Computed values

Compound; Space group; System; Functional; Remark; Result
Sb3 Sc1 Te6; R-3m; -; r2SCAN+rVV10; -; "density 6.03 g/cm³; energy above competing phases 8 meV/atom; cohesive energy 3.21 eV/atom"
Hf2 Sb3 Sc3; P6_3/mcm; (0001) slab; r2SCAN; -; work function 3.2 eV
Al4 Li1 Ru3; Pmmm; (001) slab; LDA; -; surface energy 2.0 J/m2
ErNi4Ge; Cmmm; -; r2SCAN; -; bulk modulus 167 GPa
ZrMoO4; P2/c; (11-1) surface; r2SCAN; -; work function 4.2 eV
As8 Au1 O32 Sr3 Zr4; P1; (111) slab; PBEsol; -; surface energy 0.4 J/m2
Hf4BN2; Cmcm; (130) surface; r2SCAN; on (130), N next to Hf, H to B and Hf; "barrier to splitting adsorbed NH3 in r2SCAN 0.53 eV; energy of NH3's fragments side by side in r2SCAN -2.34 eV; transition-state energy for splitting NH3 in r2SCAN -0.575 eV"
antifluorite K2O; Fm-3m; (211) surface; r2SCAN; -; surface energy 0.4 J/m2